Simulation summary

Formula; Symmetry; Case; Theory; Electronic density of states near the Fermi level (within about 0.2 eV) [states/eV per atom]; Spin polarization near E_F [%]; Maximum site-projected spin moment [Bohr magnetons]
CrTi2Te4; C2/m; (110) surface, 7.2 Å film; r2SCAN meta-GGA; 0.423; 95.89; 3.751